Calculated properties

When an O atom (bonded to H and C, and to Zn of the surface; donating an H bond to O) of intact adsorbed hexafluoroacetylacetone (enol) on (0001)-oriented wurtzite-phase ZnO, surface-hydroxylated to 5.6 bridging OH groups/nm² (θ = 0.92 nm⁻²) is calculated with r²SCAN ΔSCF on r²SCAN+rVV10 geometries (remark: its lab check passed, but had no case like this; the slab has an unscreened polarization field; a bond of the surface opens), the screening component of the substrate-referenced oxygen 1s binding-energy shift is 1.16 eV.